Computed values

PBE+D3(BJ) gives PtVTe4 (#10) (sheared by +2.25% between the [100] and [010] axes) a calculated band gap of 0.00 eV. LDA predicts that half-Heusler yttrium platinum bismuthide (biaxial ε_∥ = -3%, (111) plane) has a V/N of 23.2 Å3/atom. LDA gives β-Sn3N4 (P63/m) a G_VRH of 31.95 GPa, a VRH Young's modulus of 88.08 GPa, an elastic stiffness c11 of 148.4 GPa, an elastic stiffness c12 of 114.2 GPa and an elastic stiffness c13 of 76.01 GPa. Experiment gives Sn3N4 (γ, spinel, Fd-3m) a shear modulus of 64 GPa (nanoindentation). MACE-MPA-0 (machine-learned potential) predicts that Pb2SbNbO6 (#38) has a V/N of 16.6 Å3/atom. rev-vdW-DF2 predicts that SnWSeTe3 (P3m1) (at 1 GPa) has a unit-cell edge length a of 3.586 Å, a c-axis lattice parameter of 14.28 Å, a volumetric mass density of 7.984 g cm⁻³, a mean nearest-neighbor separation of 2.813 Å, a shortest Sn–X distance (X in the first shell) of 2.694 Å and a first-shell Sn bond distance (max.) of 2.694 Å. r2SCAN0 predicts that CuBiS2 (I-42d) (on the lattice of CuInS2) has a calculated E_g (direct) of 1.857 eV. Experimentally, unstrained CuBiS2 (Pnma) has a band gap of 1.65 eV. PBE0@PBE gives ZnMgHg2Cd6Te10 (#6) (biaxial ε_∥ = +2%, (001) plane) a calculated E_g (direct) of 1.472 eV. PBE+rVV10L gives a 2D sheet of GaIn5Se6 a calculated E_g (direct) of 1.791 eV. PET-OMat-S (machine-learned potential) predicts that tantalum pentoxide (Ta2O5) (#25) (uniaxially strained by +0.5% along [001]) has a total energy per atom referenced to zero strain of 0.264 meV per atom and a tension-positive uniaxial stress of 1.350 GPa. PBEsol predicts that Ti4CN3 (#12) has a V/N of 9.4 Å3/atom. RPBE gives CoRh (#166) a magnetization M of 1.18 μB/atom. PET-OMat-S (machine-learned potential) predicts that Ag3Se2 (#113) has a frequency of the lowest Γ-point optical mode (negative values denote imaginary frequencies) of 36.19 1/cm. PBEsol predicts that InBN2 (Cm) has a V/N of 11.3 Å3/atom. LAK predicts that barium nickel fluoride (BaNiF4) (#36) (+1.5% strain along the [100] axis, no transverse cell relaxation) has a calculated band gap of 3.02 eV. revPBE gives AuK5PAs (#186) (remark: doubtful: it includes the strain energy of another functional's geometry) an E_f of -0.36 eV per atom. PBE+U gives Sr3V2TlO8 (Aem2) a largest local magnetic moment (spin contribution) of 0.950 μ_B.